Simulation summary

r2SCAN+rVV10 gives one He atom in amorphous SiO2 of ordinary density, built by bond switching (at one cell's bottleneck, in a ring of 7 Si and 7 O atoms, centred 2.42 Å from the nearest atom of the undisturbed glass, closest contact He to O 2.46 Å, at the transition state) (remark: the glass is a bond-switching model) a net charge on the He atom by Bader partitioning of -0.02 e, a maximum atomic displacement of the glass of 0.05 Å and a strain energy stored in the glass of 0.01 eV.